First-principles data

Crystal & Theory & Remark & Rate per path of descending the step by exchange (25 °C) [s⁻¹] & Rate per path of descending the step by exchange (100 °C) [s⁻¹] & Rate per path of descending the step by exchange (250 °C) [s⁻¹] & Rate per path of descending the step by exchange (400 °C) [s⁻¹] \\
\hline
a single Mo adatom at a close-packed step, with Zn in every second site of its edge, of Mo(110) & transition-state theory on r2SCAN+rVV10 & this method missed its lab check on barriers; the adatom is metastable, as it's lower once it enters or rearranges the surface; the slab's magnetism may be an artefact; the added element's arrangement is assumed; the prefactor is assumed, and may be tenfold off & 2700 & 160000 & 1.7e+07 & 2.3e+08 \\